Computed values

crystal & space group & functional & RI (long-wavelength limit) & electronic dielectric constant & 589 nm refractive index & long-wavelength refractive-index anisotropy & birefringence at 589 nm & Abbe's number \\
\hline
C6H18F4GeP2 & P21/c & r²SCAN+rVV10 shifted to the HSE06 gap & 1.61 & 2.58 & 1.62 & 0.009 & 0.011 & 53 \\